Computed values

| crystal | system | method | remark | soft-mode frequency along the a axis [cm-1] | soft-mode frequency along the b axis [cm-1] | soft-mode frequency ωs in the c direction [cm-1] | proportion of the ionic dielectric response along a arising from the soft phonon | fractional soft-mode contribution to ε_ion along b | soft-mode fraction of the ionic dielectric tensor component ε_ion,cc |
|---|---|---|---|---|---|---|---|---|---|
| Zr-substituted perovskite SrTiO3 (1 Zr on Ti sites per 4 formula units) | biaxially strained (001) film, ε = +2%, space group P1, pseudo-cubic frame with a ≤ b | GGA-PBEsol | the same calculation in r2SCAN+rVV10 missed its lab check; for one orientation of the dopants; the cell is polar, so this may be a frozen ferroelectric's response; r2SCAN+rVV10 missed a lab check of how strain shifts anatase's soft mode; omits the quantum motion that keeps real SrTiO3 non-polar | 67 | 57 | 114 | 0.15 | 0.25 | 0.25 |
| perovskite BaTiO3 with 1 Ga and 1 Nb both substituting for Ti per 8 formula units | stress-free monoclinic Cm phase, most stable ordering found, pseudocubic frame with a ≤ b ≤ c | GGA-PBEsol | the same calculation in r2SCAN+rVV10 missed its lab check; the cell is polar, so this may be a frozen ferroelectric's response | 122 | 122 | 167 | 0.15 | 0.15 | 0.19 |
| rutile-based superlattice of TiO2 and GeO2 layered parallel to the (100) plane | alternating blocks of 5 and 1 cation layers, unstressed cell, P2/m, crystallographic axes of ideal rutile | GGA-PBEsol | the same calculation in r2SCAN+rVV10 missed its lab check; undoped rutile TiO2 comes out much too soft | 143 | 143 | 61 | 0.18 | 0.51 | 0.56 |
| perovskite polymorph of NdScO3 | orthorhombic Pnma, fully relaxed, pseudocubic setting with a ≤ b ≤ c | r²SCAN+rVV10 | this method missed its lab check | 153 | 172 | 172 | 0.53 | 0.28 | 0.28 |
| rutile-type TiO2 with 1 Al and 1 Ta substituted on the Ti sublattice per 8-formula-unit cell | (101) film strained to lattice-match SnO2, minimum-energy configuration among those sampled, P1 space group, ideal rutile coordinate system | r²SCAN+rVV10 | this method missed its lab check; for one orientation of the dopants; the cell is polar, so this may be a frozen ferroelectric's response; r2SCAN+rVV10 missed a lab check of how strain shifts anatase's soft mode; undoped rutile TiO2 comes out much too soft | 35 | 35 | 116 | 0.61 | 0.30 | 0.11 |
| SrTiO3 in the perovskite structure with 1 La and 1 Al substituting for Sr and Ti, respectively, per 4 f.u. | energetically most favorable arrangement found, (001) epilayer at -1% biaxial strain, P2 space group, pseudocubic frame with a ≤ b | r²SCAN+rVV10 | this method missed its lab check; for one orientation of the dopants; r2SCAN+rVV10 missed a lab check of how strain shifts anatase's soft mode; omits the quantum motion that keeps real SrTiO3 non-polar | 98 | 60 | 150 | 0.16 | 0.12 | 0.28 |
| oxygen-deficient Mg-doped rutile TiO2 (1 Ti-site Mg and 1 O vacancy in 8 f.u.) | most stable ordering in the search, (110) layer under +2% equibiaxial strain, P1 phase, a ≤ b along the ideal rutile axes | GGA-PBEsol | the same calculation in r2SCAN+rVV10 missed its lab check; for one orientation of the dopants; the cell is polar, so this may be a frozen ferroelectric's response; r2SCAN+rVV10 missed a lab check of how strain shifts anatase's soft mode; undoped rutile TiO2 comes out much too soft | 112 | 177 | 57 | 0.13 | 0.14 | 0.84 |
| rutile TiO2 with 1 Al for Ti and 1 interstitial H in 8 formula units | lowest arrangement found, (110) film clamped to the lattice of SnO2, space group P1, the ideal rutile cell's axes a ≤ b | r²SCAN+rVV10 | this method missed its lab check; the cell is polar, so this may be a frozen ferroelectric's response; r2SCAN+rVV10 missed a lab check of how strain shifts anatase's soft mode; undoped rutile TiO2 comes out much too soft | 81 | 62 | 81 | 0.18 | 0.14 | 0.18 |
| anatase TiO2 with 4 In for Ti and 4 Ta for Ti in 8 formula units | lowest arrangement found, stress-free, space group P2/c, the ideal anatase cell's axes a ≤ b | GGA-PBEsol | the same calculation in r2SCAN+rVV10 missed its lab check | 208 | 208 | 270 | 0.13 | 0.13 | 0.12 |
| perovskite polymorph of CaZrO3 | (111)-oriented film under -2% biaxial strain, space group P21/c, pseudocubic setting with a ≤ b ≤ c | GGA-PBEsol | the same calculation in r2SCAN+rVV10 missed its lab check; r2SCAN+rVV10 missed a lab check of how strain shifts anatase's soft mode | 91 | 182 | 182 | 0.56 | 0.11 | 0.11 |
| rutile TiO2 | (101) film strained 25% of the way to the lattice of IrO2, space group P21/c, the ideal rutile cell's axes | DFT-LDA | the same calculation in r2SCAN+rVV10 missed its lab check; r2SCAN+rVV10 missed a lab check of how strain shifts anatase's soft mode; undoped rutile TiO2 comes out much too soft | 127 | 136 | 127 | 0.30 | 0.97 | 0.72 |
| (Sc + V)-doped rutile TiO2 (8-f.u. cell, Ti sites substituted with 1 Sc and 1 V) | lowest-energy arrangement identified, zero stress, space group P1, ideal rutile cell setting with a ≤ b | GGA-PBEsol | the same calculation in r2SCAN+rVV10 missed its lab check; the cell is polar, so this may be a frozen ferroelectric's response; undoped rutile TiO2 comes out much too soft | 96 | 111 | 127 | 0.16 | 0.12 | 0.14 |
| perovskite polymorph of PbTiO3 | (001)-oriented film under -2% biaxial strain, space group P4mm, pseudocubic setting with a ≤ b | r²SCAN+rVV10 | this method missed its lab check; the cell is polar, so this may be a frozen ferroelectric's response; r2SCAN+rVV10 missed a lab check of how strain shifts anatase's soft mode | 85 | 85 | 148 | 0.67 | 0.67 | 0.61 |
| RP-phase Sr4Ti3O10 with 1 Sn_Ti per 2 f.u. | unstressed C2/m phase, ideal Ruddlesden-Popper setting with a ≤ b | GGA-PBEsol | the same calculation in r2SCAN+rVV10 missed its lab check | 78 | 79 | 133 | 0.19 | 0.17 | 0.29 |
| Zr-substituted perovskite SrTiO3 (6 Zr on Ti sites per 8 formula units) | one special quasirandom structure, stress-free, space group P21, pseudo-cubic axes ordered a ≤ b ≤ c | DFT-LDA | the same calculation in r2SCAN+rVV10 missed its lab check; the cell is polar, so this may be a frozen ferroelectric's response; omits the quantum motion that keeps real SrTiO3 non-polar | 200 | 187 | 84 | 0.13 | 0.16 | 0.12 |
| oxygen-deficient Ga-doped rutile TiO2 (2 Ti-site Ga and 1 O vacancy in 8 f.u.) | pseudomorphic (110) film on IrO2, lowest-energy arrangement identified, space group P1, parent rutile axes, a ≤ b | GGA-PBEsol | the same calculation in r2SCAN+rVV10 missed its lab check; for one orientation of the dopants; the cell is polar, so this may be a frozen ferroelectric's response; r2SCAN+rVV10 missed a lab check of how strain shifts anatase's soft mode; undoped rutile TiO2 comes out much too soft | 70 | 70 | 70 | 0.23 | 0.12 | 0.13 |
| perovskite polymorph of SrHfO3 | epitaxial (001) film, in-plane biaxial strain of +3%, orthorhombic Pnma, pseudocubic cell with a ≤ b | GGA-PBEsol | the same calculation in r2SCAN+rVV10 missed its lab check; r2SCAN+rVV10 missed a lab check of how strain shifts anatase's soft mode | 86 | 86 | 108 | 0.20 | 0.20 | 0.39 |
| oxygen-deficient Al-doped rutile TiO2 (2 Ti-site Al and 1 O vacancy in 16 f.u.) | lowest-energy config. found, (110) film strained to match IrO2, s.g. Cm, ideal rutile axes a ≤ b | r²SCAN+rVV10 | this method missed its lab check; the rutile cell can't hold a distortion that may lower it; for one orientation of the dopants; the cell is polar, so this may be a frozen ferroelectric's response; r2SCAN+rVV10 missed a lab check of how strain shifts anatase's soft mode; undoped rutile TiO2 comes out much too soft | 65 | 65 | 76 | 0.16 | 0.16 | 0.61 |
| a (110) superlattice of rock-salt MgO and CaO | 2 and 2 cation planes in turn, stress-free, space group Pmmn, pseudocubic axes a ≤ b | DFT-LDA | the same calculation in r2SCAN+rVV10 missed its lab check | 277 | 277 | 138 | 0.32 | 0.32 | 0.91 |
| rutile-based superlattice of TiO2 and ZrO2 layered parallel to the (001) plane | 1 and 3 cation planes in turn, stress-free, space group Cmmm, the ideal rutile cell's axes a ≤ b | r²SCAN+rVV10 | this method missed its lab check; undoped rutile TiO2 comes out much too soft | 162 | 162 | 99 | 0.40 | 0.40 | 0.42 |
| rutile-type TiO2 with 2 Sc and 1 Mo substituted on the Ti sublattice per 8-formula-unit cell | minimum-energy arrangement among those tried, cell and ions relaxed to zero stress, Imm2, a ≤ b along the undistorted rutile axes | GGA-PBEsol | the same calculation in r2SCAN+rVV10 missed its lab check; the cell is polar, so this may be a frozen ferroelectric's response; undoped rutile TiO2 comes out much too soft | 91 | 91 | 95 | 0.30 | 0.30 | 0.28 |
| rutile-based superlattice of TiO2 and HfO2 layered parallel to the (001) plane | period of 3 + 3 cation planes, relaxed to zero stress, Amm2 symmetry, axes referred to ideal rutile with a ≤ b | DFT-LDA | the same calculation in r2SCAN+rVV10 missed its lab check; functionals give different space groups; the cell is polar, so this may be a frozen ferroelectric's response; undoped rutile TiO2 comes out much too soft | 38 | 38 | 93 | 0.78 | 0.78 | 0.17 |
| tantalum- and nitrogen-doped TiO2 anatase (1 Ta in place of titanium and 1 N in place of oxygen in 8 formula units) | minimum-energy configuration among those tried, stress σ = 0, SG Cm, ideal anatase axes a ≤ b | DFT-LDA | the same calculation in r2SCAN+rVV10 missed its lab check | 247 | 238 | 328 | 0.58 | 0.54 | 0.43 |
| perovskite SrTiO3 with 3 Ba for Sr in 4 formula units | lowest arrangement found, (110) film clamped to the lattice of SrRuO3, space group Pmm2, pseudocubic axes a ≤ b | r²SCAN+rVV10 | this method missed its lab check; for one orientation of the dopants; the cell is polar, so this may be a frozen ferroelectric's response; r2SCAN+rVV10 missed a lab check of how strain shifts anatase's soft mode; omits the quantum motion that keeps real SrTiO3 non-polar | 188 | 188 | 103 | 0.18 | 0.18 | 0.82 |
| B1 MgO with 1 substitutional Ca on the Mg sublattice per 16-formula-unit supercell | stress-free, space group Im-3m, pseudocubic axes a ≤ b ≤ c | GGA-PBEsol | the same calculation in r2SCAN+rVV10 missed its lab check | 327 | 327 | 327 | 0.32 | 0.32 | 0.32 |
| rutile-type TiO2 with 1 Ga and 1 P substituted on the Ti sublattice per 8-formula-unit cell | most stable ordering identified (Cm), optimized at zero stress, undistorted rutile axes labeled so that a ≤ b | r²SCAN+rVV10 | this method missed its lab check; functionals give different space groups; the cell is polar, so this may be a frozen ferroelectric's response; undoped rutile TiO2 comes out much too soft | 25 | 25 | 144 | 0.39 | 0.39 | 0.31 |
| (Mg + F)-doped rutile TiO2 (16-f.u. cell, 1 Ti replaced with Mg, 2 O replaced with F) | most stable configuration found, fully relaxed, C2/m symmetry, ideal rutile axes, a ≤ b | DFT-LDA | the same calculation in r2SCAN+rVV10 missed its lab check; functionals disagree on whether it's polar; the soft mode is very sensitive to the pseudopotentials; undoped rutile TiO2 comes out much too soft | 72 | 72 | 65 | 0.27 | 0.27 | 0.49 |
| rutile TiO2 with 1 N for O and 1 F for O in 8 formula units | lowest arrangement found, stress-free, space group Cm, the ideal rutile cell's axes a ≤ b | GGA-PBEsol | the same calculation in r2SCAN+rVV10 missed its lab check; the cell is polar, so this may be a frozen ferroelectric's response; undoped rutile TiO2 comes out much too soft | 85 | 85 | 84 | 0.11 | 0.11 | 0.67 |
| a (101) superlattice of rutile TiO2 and SiO2 | 2 and 1 cation planes in turn, stress-free, space group P21/c, the ideal rutile cell's axes | GGA-PBEsol | the same calculation in r2SCAN+rVV10 missed its lab check; undoped rutile TiO2 comes out much too soft | 180 | 203 | 222 | 0.21 | 0.65 | 0.45 |
| Ca-substituted perovskite SrTiO3 (4 Ca on Sr sites per 8 formula units) | single SQS, (001) film under 0% biaxial strain, space group Pm, pseudocubic axes a ≤ b | GGA-PBEsol | the same calculation in r2SCAN+rVV10 missed its lab check; the perovskite cell's tilts and polarity may come from its cation order; for one orientation of the dopants; the cell is polar, so this may be a frozen ferroelectric's response; r2SCAN+rVV10 missed a lab check of how strain shifts anatase's soft mode; omits the quantum motion that keeps real SrTiO3 non-polar | 63 | 42 | 95 | 0.15 | 0.24 | 0.57 |
| lanthanum-doped TiO2 anatase (2 La in place of titanium and 1 vacant oxygen site in 12 formula units) | relaxed to zero stress, lowest-energy configuration sampled, SG P1, axes as in ideal anatase, a ≤ b | GGA-PBEsol | the same calculation in r2SCAN+rVV10 missed its lab check; the anatase cell is partly reconstructed | 69 | 259 | 268 | 0.09 | 0.18 | 0.13 |
| oxygen-deficient Ga-doped rutile TiO2 (2 Ti-site Ga and 1 O vacancy in 16 f.u.) | most stable ordering identified (Cm), optimized at zero stress, undistorted rutile axes labeled so that a ≤ b | DFT-LDA | the same calculation in r2SCAN+rVV10 missed its lab check; functionals disagree on how polar it is; the cell is polar, so this may be a frozen ferroelectric's response; undoped rutile TiO2 comes out much too soft | 70 | 70 | 61 | 0.35 | 0.35 | 0.58 |